Calculated properties

| Crystal | Case | Theory | Remark | log10 of the pre-exponential factor in s⁻¹ at 900 °C, including the zero-point contribution |
|---|---|---|---|---|
| porous methylated silica glass (SiCOH) containing two CH3 groups per three Si (modeled by Si27C18O45H54) | reaction Si-O + H2 → Si-H + H-O of one molecule with one Si-O bond, attacked Si centre linked to 3 O and 1 C, at one 1.64 Å bond selected for a low-lying TS and product, leaving O shared by 2 Si at an angle of 128° | transition-state theory on r2SCAN+rVV10 | not checked against measurements; the glass is a bond-switching model; no tunnelling or back reaction | 11.6 |